Computed values

Within PBE0, Sc3AlO6 [R3] (remark: doubtful: it includes the strain energy of another functional's geometry) is found to have an E_mix (ref. Sc2O3 and Al2O3, both R-3c) of 40.90 meV/atom.
scandium aluminate [No. 161] was studied in PBE0 (remark: doubtful: it includes the strain energy of another functional's geometry), where its E_mix (ref. Sc2O3 and Al2O3, both R-3c) equals 36.30 meV/atom.